Computed values

CaZnAl (space group F-43m) was studied in r2SCAN, where its calculated electronic band gap equals 0.0 eV.
Within AM05, RbCd<sub>5</sub> (space group P6/mmm) is found to have an average DOS within approximately ±0.2 eV of the Fermi level of 0.424 states/eV per atom.
Cs<sub>3</sub>La<sub>3</sub>Te<sub>2</sub>S<sub>4</sub> (space group P1) was studied in LDA, where its calculated electronic band gap equals 2.1 eV.
Within HISS, ordered Zn0.2Hg0.8S0.2Se0.2Te0.6 (space group Cm, No. 8) is found to have an electron effective mass of 0.05 m0.
Zr2PtSi2 (space group P4/mbm) was studied in HSE06 (remark: doubtful: it includes the strain energy of another functional's geometry), where its E<sub>f</sub> equals -1.2 eV atom⁻¹.
MoAg2Cu (space group I4/mmm) was studied in r²SCAN-L, where its average DOS within approximately ±0.2 eV of the Fermi level equals 1.135 states/eV per atom and its average v<sub>F</sub> equals 2.118 10⁵ m/s.
Cs<sub>2</sub>KMoBrF<sub>5</sub> (space group I4mm) (+3% biaxial strain in the (001) plane) was studied in r2SCAN, where its volume equals 25 A^3/atom.
Within PBEsol, Mg<sub>2</sub>SnS<sub>3</sub>O (space group Cm) is found to have a volume of 21 A^3/atom.
GaAl3Sb3As (space group Pmm2) (-1.5% biaxial strain in the (100) plane) was studied in SevenNet-l3i5 (machine-learned potential), where its elastic strain energy equals 3.467 meV per atom and its mean in-plane stress (negative in compression) equals -1.299 GPa.
Within SevenNet-l3i5 (machine-learned potential), TiRhAl<sub>4</sub> (space group Cmmm) is found to have an E<sub>f</sub> of -0.4 eV atom⁻¹.
Ti3Si (space group Pm-3n) was studied in HISS, where its volume equals 15 A^3/atom.
Within r²SCAN+D4, beta-Ag<sub>2</sub>CdI<sub>4</sub> (space group I-42m) (+2.4% biaxial strain in the (100) plane) is found to have an elastic strain energy of 1.845 meV per atom and a mean in-plane stress (negative in compression) of 0.312 GPa.